DFT results

optB88-vdW predicts that a neutral native Ga interstitial in ordered In₀.₇₅Ga₀.₂₅P₀.₅As₀.₅ (Fmm2) (32-atom cell, from the pure elements) (remark: doubtful: it includes the strain energy of another functional's geometry) has a defect formation energy of 2.67 eV.